Simulation summary

Formula, Symmetry, Theory, Electrical resistivity due to phonon scattering at room temperature along the least resistive direction [uOhm cm], Electrical resistivity anisotropy ratio (max/min), ρ_ph(77 K) from Ziman's resistivity formula [uOhm cm], Temperature coefficient of the phonon-limited resistivity at room temperature [% per K], Electron mean free time in the Drude model at room temperature [fs], DFT-PBEsol intraband plasma frequency [eV]
orthorhombic VSiB, Cmcm, DFT (PBEsol), 8.18, 2.20, 0.47, 0.488, 41.1, 3.18
Ca4Rh3H12, Im-3m, DFT (PBEsol), 3.86, 1.00, 0.30, 0.631, 54.7, 4.81